Calculated properties

| Crystal | Space group | Case | Method | Remark | Result |
|---|---|---|---|---|---|
| Sb₄S₃SeTe₂ | - | two-dimensional crystal, -1.2% in-plane uniaxial strain perpendicular to the shortest lattice vector | GGA-PBEsol | - | in-plane strain perpendicular to the loading direction 0.341 % |
| GeTiO₄ | P4̄2₁m, no. 113 | using the HfTiO₄ cell parameters | GGA-PBE | - | lowest optical phonon frequency at Γ (imaginary shown as negative) -212.4 cm^-1 |
| BiSbSeTe₂ | Cm, no. 8 | under biaxial strain of +4.5% in the (001) plane, other dimensions fixed | PBE+D3(BJ) | - | strain energy 26.38 meV atom⁻¹; average in-plane stress (σxx + σyy)/2 (tensile > 0) 2.660 GPa |
| SiGeO₄ | P6₃mc, no. 186 | - | r2SCAN meta-GGA | doubtful: it includes the strain energy of another functional's geometry | formation energy -2.3 eV per atom |
| Al₃InMg₂O₈ | Cm, no. 8 | - | SevenNet-0 (machine-learned potential) | - | formation energy -2.6 eV per atom |
| vacancy-ordered double perovskite dicesium tin hexaiodide | - | under biaxial strain of +1% in the (110) plane | GGA-PBE | without LO-TO splitting | top zone-centre optical mode 150 cm^-1 |
| GaIn₃P₄ | R3m, no. 160 | uniaxial ε_[0001] = +3%, ε⊥ = 0 | GGA-PBEsol | - | harmonic mean of the directional hole effective masses 0.092 m_0; strain energy 8.754 meV atom⁻¹; uniaxial stress (tension positive) 3.876 GPa |
| AgMo | Cmmm, no. 65 | - | PET-MAD-S 1.6 (machine-learned potential) | - | bulk modulus B0 155 GPa |